Calculated properties

| compound | system | theory | remark | ¹¹⁵In quadrupolar coupling constant C_Q [MHz] |
|---|---|---|---|---|
| amorphous InGaZnO4 of low density (5.53 g/cm³) | In atom (bonded to 6 O at 2.08 to 2.35 Å), defect-free, quenched sample 3 | HSE06 on r2SCAN geometries | such values missed their lab check, which had only other elements; a learned potential made the glass; the sign means little, as η is near 1 | -136 |